Q: What does PBEsol give for Ni_Au (site 3 of 4) in Au-Cu-In compound Au9CuIn2 [P4/mmm] (1/18 substitution)?
A: The substitution energy E_sub is 0.16 eV.

Task: estimate the optB88-vdW result for La_Sr (15-fold site) in Sr-Ir-Ga compound Sr3Ir2Ga4 [C2/m] (1/12 substitution) (remark: doubtful: it includes the strain energy of another functional's geometry).
Answer: substitution energy E_sub -0.40 eV

Q: What does r2SCAN+rVV10 give for P_S in Ag4TeO4S [P213] (1/4 substitution)?
A: The substitution energy E_sub is -1.94 eV.

Task: estimate the HSE06 result for Ge_C (site 2 of 3) in zirconium tantalum carbide Zr4Ta2C5 [C2/m] (1/15 substitution).
Answer: substitution energy E_sub 3.15 eV

Task: estimate the PET-OMat-S (machine-learned potential) result for Sn substituting for V in VRh3 [Pm-3m] (1 in 8).
Answer: substitution energy E_sub 0.34 eV

Task: estimate the r2SCAN result for Na_Sr in strontium gold indium germanide SrAuIn2Ge [I4mm] (1/5 substitution) (remark: doubtful: it includes the strain energy of another functional's geometry).
Answer: substitution energy E_sub 1.48 eV

Task: estimate the HSE06 result for Al_B (6-fold site) in iron boride FeB4 [Pnnm] (1/32 substitution).
Answer: substitution energy E_sub 2.78 eV

Q: What does r2SCAN give for Ni_Cu (site 2 of 2) in Cu-Sn compound Cu3Sn [I4/mmm] (1/24 substitution)?
A: The substitution energy E_sub is -0.45 eV.

Task: estimate the LDA result for I_Te (next to 2 Bi, 3 In and 1 Sb) in BiIn2SbTe4 [P2/m] (1/16 substitution) (remark: doubtful: it includes the strain energy of another functional's geometry).
Answer: substitution energy E_sub -0.09 eV

Task: estimate the r2SCAN result for Cr_Sc in orthorhombic perovskite ScYO3 (1/8 substitution).
Answer: substitution energy E_sub 3.44 eV

Q: What does r2SCAN give for Lu_Y (15-fold site) in yttrium antimonide Y5Sb3 [P63/mcm] (1/20 substitution)?
A: The substitution energy E_sub is 0.38 eV.

Task: estimate the r2SCAN+SOC result for Ag substituting for Pt (next to 4 Al and 8 Pt) in ScPt6Al [P4/mmm] (1 in 24) (remark: doubtful: it includes the strain energy of another functional's geometry).
Answer: substitution energy E_sub 0.73 eV